Calculated properties

triclinic Cu3RuO5 (space group P-1) by r²SCAN → volume 11 Å³/atom
cubic Mn2CuHg (space group Fm-3m) by r²SCAN → volume 16 Å³/atom